| Crystal | System | Theory | Remark | 1σ scatter in ΔEB(In 3d) over 13 sites where the atom is In [eV] |
|---|---|---|---|---|
| amorphous In-Ga-Zn-O (In:Ga:Zn = 5:1:6) | metal atom (of those within 4 Å) whose 1s level changes most at interstitial H (charge +1) | HSE06 ΔSCF on r2SCAN geometries | not checked against measurements; a learned potential made the glass; some sites include a lasting rearrangement of the glass | 0.31 |